CsMgAgSe2 (C2/m) was studied in r²SCAN, where its unit cell dimension a equals 6.407 Å, its cell length b equals 14.73 Å and its lattice parameter c equals 6.464 Å.
intermetallic YCuAl<sub>2</sub> (C2/m) was studied in r²SCAN, where its unit cell dimension a equals 9.432 Å, its cell length b equals 5.445 Å and its lattice parameter c equals 8.939 Å.